Computed values

Sr4SiBi4 (space group P-43n), temperature: 300 by Boltzmann equation in r2SCAN+rVV10 → orientation-averaged phonon thermal conductivity at room temperature from r²SCAN Boltzmann transport calculations 1.11 W/m-K, smallest eigenvalue of the κL tensor at room temperature (r2SCAN-BTE) 1.11 W/m-K, lattice thermal conductivity anisotropy ratio κ_max/κ_min at room temperature (BTE, r2SCAN) 1.00, mode-averaged phonon linewidth normalized by frequency at room temperature in r2SCAN with van der Waals corrections 1.6 %
CdZn2Sb3 (space group P21/c), temperature: 300 by Boltzmann equation in r2SCAN → orientation-averaged phonon thermal conductivity at room temperature from r²SCAN Boltzmann transport calculations 1.60 W/m-K, smallest eigenvalue of the κL tensor at room temperature (r2SCAN-BTE) 1.27 W/m-K, lattice thermal conductivity anisotropy ratio κ_max/κ_min at room temperature (BTE, r2SCAN) 1.50, mean fractional phonon linewidth at room temperature from r²SCAN Boltzmann transport calculations 4.76 %, relative coherence contribution to the lattice thermal conductivity at room temperature (BTE, r2SCAN) 10.33 %